{"formula": "MgH4ZnO4", "sg": "P2/m", "case": "sheet, 1 layer", "xc": "MACE-MPA-0+D3(BJ) (machine-learned potential)", "energy of cleavage [J m-2]": 0.41}
{"formula": "TiS₂", "sg": "P3̄m1", "case": "isolated sheet, 1 layer", "xc": "PBE+D3(BJ)", "energy of cleavage [J m-2]": 0.53}
{"formula": "CaCdBr4", "sg": "C2/m", "case": "sheet, 2 layers", "xc": "PBE+D3(BJ)", "energy of cleavage [J m-2]": 0.20}
{"formula": "HfS₂", "sg": "P6₃/mmc", "case": "isolated sheet, 2 layers", "xc": "rVV10", "energy of cleavage [J m-2]": 0.38}
{"formula": "Ge₄S₂SeTe", "sg": "Cm", "case": "isolated sheet, 2 layers", "xc": "rev-vdW-DF2", "energy of cleavage [J m-2]": 0.49}
{"formula": "HfSTe", "sg": "P3m1", "case": "isolated sheet, 4 layers", "xc": "PBE+D3(BJ)", "energy of cleavage [J m-2]": 0.45}
{"formula": "PbBr2", "sg": "Cmce", "case": "sheet, 4 layers", "xc": "rev-vdW-DF2", "energy of cleavage [J m-2]": 0.16}
{"formula": "orthorhombic TlI", "case": "isolated sheet, 2 layers", "xc": "r2SCAN+rVV10", "energy of cleavage [J m-2]": 0.37}
{"formula": "2H-TaS₂", "case": "isolated sheet, 1 layer", "xc": "LDA", "energy of cleavage [J m-2]": 0.32}
{"formula": "W2S3Se", "sg": "Cm", "case": "sheet, 1 layer", "xc": "PBE", "remark": "doubtful: it includes the strain energy of another functional's geometry", "energy of cleavage [J m-2]": -0.09}
{"formula": "SnTiHf₂S₈", "sg": "P2/m", "case": "isolated sheet, 1 layer", "xc": "PBE+D3(BJ)", "energy of cleavage [J m-2]": 0.39}
{"formula": "WS₂", "sg": "P6₃/mmc", "case": "isolated sheet, 5 layers", "xc": "PET-MAD-S 1.6+D3(BJ) (machine-learned potential)", "energy of cleavage [J m-2]": 0.51}